DFT results

## initially bare Ge(100), with buckled dimers (p(2×2)), after adsorbing 3.1 N per nm², reaction N(g) → N(surface), 1.28 nm² cell
r2SCAN+rVV10 results
remark: this method missed its lab check on metals; a rebuilt layer, which a real surface needn't reach
mean reaction energy (from zero up to this coverage): -4.68 eV

## monoclinic Al$_3$YN$_4$ (space group Cm), tungsten dopant on an aluminum site, an ordered alloy, on the 2a site with 4 N neighbours at a mean 1.96 Å
DD-RSH-CAM results
remark: spin-orbit coupling matters here, and is left out; less sure for a partly filled d or f shell; a charge may not be stable
transition level above valence band (+2/+1): 3.04 eV
transition level below conduction band (+2/+1): 1.23 eV

## Co native oxide surface model: wurtzite CoO(0001), 5.7 OH/nm², all bridging, reaction Ru(EtCp)2 → Ru(EtCp)* + EtCp* (Ru(EtCp)2 = bis(ethylcyclopentadienyl)ruthenium), 1.40 nm² cell
HSE06-D3(BJ)//r2SCAN+rVV10 results
remark: r2SCAN+rVV10 missed its lab check on barriers; a lower path may exist; the saddle covers only part of the step
activation barrier (from the adsorbed state): 2.61 eV
transition-state energy (relative to the separated reactants): 1.61 eV

## zinc-blende Si$_{0.5}$Ge$_{0.5}$, copper dopant on a silicon site, an ordered alloy, charge -2, spin 1/2, about Cs symmetry, nucleus: Ge with 1 Cu at 2.36 Å and 3 Si at 2.38 to 2.41 Å, with the most spin
DD-PBE0 on HSE06 geometries results
net spin on the atom (in its Voronoi cell): 0.168 electrons

## m-ZrO$_2$, vacancy on O's site, threefold O site, charge +2
DFT-PBEsol results
remark: a lower structure may have been missed; this charge state may not be the stable one
distance from the vacant site to O (the nearest O): 2.19 Å
distance from the vacant site to Zr (the 2 nearest Zr): 2.29 Å
distance from the vacant site to Zr (the 3rd nearest Zr): 2.32 Å
distance from the vacant site to O (the 2nd nearest O): 2.40 Å
distance from the vacant site to O (the 3rd nearest O): 2.47 Å

## interstitial O in amorphous In-Ga-Zn-O with an In:Ga:Zn atomic ratio of 1:3:2, at a site where it rests at charge 0 as a peroxide ion, with O bonded to Ga at 1.92 Å, Zn at 2.12 Å, and O bonded to Ga at 1.89 Å, Zn at 2.00 Å, Fermi level at the conduction band minimum, against ½O2
HSE06 (relaxed in HSE06) results
remark: a learned potential made the glass; not checked against measurements, and a related check on crystals missed; one site in one model
formation energy (charge 0): 0.93 eV
formation energy (charge -1): 0.20 eV
formation energy (charge -2): -1.30 eV

## substitutional Cl at the O site in amorphous Ga$_2$O$_3$, at an O site originally bonded to Ga at 1.86 Å, Ga at 1.86 Å, Ga at 1.91 Å, Fermi level at the conduction band minimum, against ½Cl2 and ½O2
hybrid DFT (HSE06) results
remark: a learned potential made the glass; not checked against measurements; one site in one model; the ion has left its site, so it's more like an interstitial near a neutral vacancy; includes a lasting rearrangement of the glass
formation energy (charge -1): 3.87 eV

## the gas-phase dissociative ionization e⁻ + [CuBr]2 → CuBr⁺ + CuBr + 2 e⁻
PBE0-D3(BJ)//ωB97X-D3(BJ) results
remark: not checked against measurements
thermochemical threshold energy at 0 K: 11.76 eV

## tetragonal SnZn$_2$O$_4$ (space group P4$_1$22), germanium dopant on a zinc site, on the 4a site with 6 O neighbours at a mean 2.13 Å
r2SCAN with HSE06 band edges results
remark: a further charge may be stable; a lower state may be missing
highest stable charge: 2 e
lowest stable charge: 0.00 e

## amorphous SiO$_2$ with 4.1×10¹⁴ OH/cm², reaction Mo(MeCp)(CO)2(NO) → Mo(MeCp)(CO)(NO)* + CO (Mo(MeCp)(CO)2(NO) = dicarbonyl(methylcyclopentadienyl)(nitrosyl)molybdenum), 1.45 nm² cell, gas at 10 Pa
transition-state theory on ωB97M-V//r2SCAN+rVV10 results
remark: r2SCAN+rVV10 missed its lab check on sticking probabilities; a lower path may exist; one patch of a glass that a learned potential made; the slab has a lower form; with estimated vibrations
log10 of the net rate per site in s⁻¹, ignoring competing reactions (150 °C): -8.6
log10 of the net rate per site in s⁻¹, ignoring competing reactions (250 °C): -7.2
log10 of the net rate per site in s⁻¹, ignoring competing reactions (350 °C): -6.3
log10 of the net rate per site in s⁻¹, ignoring competing reactions (450 °C): -5.7

## bare Si(100) slab with p(2×2) dimer buckling, O atom (in C5H7O; bonded to C, and to Si of the surface) of reacted acetylacetone (enol) (split into C5H7O (on Si) and OH (on Si)), coverage 0.85 per nm²
r2SCAN ΔSCF on r2SCAN+rVV10 geometries results
remark: not checked against measurements; other products may be lower
initial-state part of the O 1s shift (relative to O bonded to C in gaseous Hacac): 2.96 eV

## amorphous In-Ga oxide (In:Ga = 1:2), O atom (bonded to 1 In and 2 Ga; 2.94 Å from the defect) at an O vacancy (charge +2; the missing O was bonded to 2 In and 2 Ga; nearest metals In at 2.1 Å, Ga at 2.4 Å, Ga at 2.5 Å, In at 2.5 Å and Ga at 3.6 Å)
DFT (r2SCAN) results
remark: not checked against measurements; a learned potential made the glass; without the cell's charged background, about 0.2 eV higher per unit of positive charge; with the core hole its sign may differ
initial-state O 1s binding-energy shift (relative to its element's mean in the defect-free film): 0.40 eV
initial-state O 1s binding-energy shift (relative to the same atom without the defect): 0.39 eV

## InP (F-43m) with C replacing 3.12% of the P atoms (6.1×10²⁰ cm⁻³), periodic array of neutral dopants, at the undoped r2SCAN+rVV10 lattice, no spin-orbit coupling
TASK on r2SCAN geometries results
remark: the same calculation in HSE06 missed its lab check
computed change in the band gap (undoped host with as many holes in jellium): 0.015 eV
rise of the absorption edge (undoped host with as many holes in jellium): 0.343 eV
optical effective mass (undoped host with as many holes in jellium): 0.500 m_e
unscreened plasma energy (undoped host with as many holes in jellium): 1.30 eV

## amorphous Al2O3 with 7.2 F per nm², surface Al atom (bonded to F and 4 O, and to P of the adsorbate; 1.8 Å below the adsorbate-free surface's top heavy atom) beside intact adsorbed PH3, coverage 0.90 per nm²
PBEsol ΔSCF on r2SCAN+rVV10 geometries results
remark: its lab check passed, but had no case like this; one small patch, and a learned potential made the glass; the surface is metastable, as it has a lower form; its calibration, in a metal, may not carry over
core-level Al 2p3/2 binding energy (from the vacuum level of the adsorbate-free surface, calibrated to one measured line): 81.42 eV

## A-type La$_2$O$_3$, oxygen monovacancy, charge -1, spin 1/2, on the O site with 6 La at a mean 2.73 Å, about C3v symmetry, nucleus: La with 7 O at 2.31 to 2.75 Å, 3.98 Å from the atom with the most spin, mean of 3 alike
PBEsol on HSE06 geometries results
remark: hardly checked against measurements for such a metal; this charge is never the stable one; the defect's images may have set the spin's place; the orbital term is left out, and may be large; the isotropic part lacks core polarization
isotropic ¹³⁹La hyperfine coupling a: 13.3 MHz
axial ¹³⁹La hyperfine coupling b (A∥ = a + 2b): 0.34 MHz

## amorphous InGaZnO$_4$ (a-InGaZnO$_4$), O atom (neighbours Ga at 1.81 Å (which has 3 O), Zn at 1.99 Å (4 O), In at 2.16 Å (6 O); 1.86 Å from the defect) at an O vacancy (charge +1; the missing O was bonded to 2 Ga and 1 Zn; nearest metals Ga at 1.7 Å, Ga at 1.8 Å, Zn at 2.0 Å, In at 3.7 Å and Zn at 3.8 Å)
DFT (r2SCAN) results
remark: a learned potential made the glass; this form is never the stable one in HSE06
net s spin on the atom (in its PAW sphere): 0.012 electrons
net p spin on the atom (in its PAW sphere): 0.080 electrons

## cubic Ag (space group Fm$\bar{3}$m), Nb on Ag's site at the top of the slip by 1/6[11-2] on (111)
RPBE on r2SCAN geometries results
remark: not checked against measurements
segregation energy (on the site nearest the fault plane, negative if bound): 0.050 eV
segregation energy (on the lowest site near the fault, negative if bound): 0.001 eV

## beta-Si$_3$N$_4$ (space group P6$_3$/m), antimony dopant on a nitrogen site, charge -1, spin 1/2, on the N site with 3 Si at a mean 1.74 Å, about Cs symmetry, nucleus: N with 3 Si at 1.76 to 1.77 Å, 2.36 Å from the atom with the most spin
r2SCAN on HSE06 geometries results
remark: this charge is never the stable one; in a test radical the isotropic part was over 25% off the all-electron value
isotropic ¹⁴N hyperfine coupling a: 7.04 MHz
axial ¹⁴N hyperfine coupling b (A∥ = a + 2b): 1.55 MHz

## isolated system of one neutral titanium atom and one neutral gallium atom, lowest electronic state found, the interaction energy over the bare nuclei's repulsion
scalar-relativistic r2SCAN results
remark: not checked against measurements; r2SCAN's free Ti atom has a configuration that isn't the lowest in CCSD(T)
screening function (0.9 Å apart): 0.0135
screening function (1 Å apart): 0.00966
screening function (1.1 Å apart): 0.00686
screening function (1.2 Å apart): 0.00480
screening function (1.3 Å apart): 0.00337
screening function (1.4 Å apart): 0.00237

## aqueous equilibrium [Ag(NH3)2]⁺ + NH3 ⇌ [Ag(NH3)3]⁺
ωB97M-V/C-PCM//B3LYP-D4 with no outer waters results
remark: the same calculation in ωB97M-V/SMD missed its lab check
log10 of the binding constant at 25 °C: -0.5

## Ge-Ge bond-breaking attack of HF$_2$⁻(aq) on the GeH(GeH$_3$)F-GeH$_3$ cluster model of germanium, 3 further explicit waters, etchant at 1 mol/L, associative path
LC-ωPBE-D3(BJ)/SMD//B3LYP-D4 results
remark: this method missed its lab check; the change with temperature is unreliable; ωB97M-V's barriers for Ge and SiGe are far above those from measured etch rates
log10 of the Eyring rate per bond in s⁻¹ (80 °C, 1 mol/L of etchant): -11.5

## polar orthorhombic (Pca21) ZrO$_2$ with Sb on 18.8% of the cation sites and compensating vacancies on 4.69% of the O sites, stress-free, one quasi-random Zr26Sb6O61 cell, single domain, axis 1 the long one and 3 along the polarization as counted from fluorite
hybrid DFT (HSE06) results
remark: not checked against measurements
elastic constant C44: 74 GPa
elastic constant C55: 31 GPa
elastic constant C66: 86 GPa

## the reaction SiH4* → SiH3* + H* on Si-terminated tetragonal MoSi2(112) precovered with 7.3 O per nm², 1.24 nm² cell
harmonic transition-state theory on rev-vdW-DF2 results
remark: this method missed its lab check on clean surfaces' barriers; the surface itself rearranges; the layer rearranges into a lower form than its reference; the layer has a lower arrangement that the search missed; counts from the reactant's rearranged layer; may include a further rebuilding of the surface
log10 of the forward rate constant in s⁻¹ (200 °C): 4.6
log10 of the forward rate constant in s⁻¹ (300 °C): 5.8
log10 of the forward rate constant in s⁻¹ (400 °C): 6.6
log10 of the backward rate constant in s⁻¹ (300 °C, per site at unit coverages): -4.0

## wurtzite GaN (space group P6$_3$mc), copper dopant on a gallium site, in its lowest form at each charge
DD-r2SCAN results
remark: not checked against measurements
lowest principal value of the elastic dipole (positive if it expands the crystal) (charge +1, Fermi level at the valence band top): -1.0 eV
middle principal value of the elastic dipole (positive if it expands the crystal) (charge +1, Fermi level at the valence band top): 1.7 eV
highest principal value of the elastic dipole (positive if it expands the crystal) (charge +1, Fermi level at the valence band top): 1.7 eV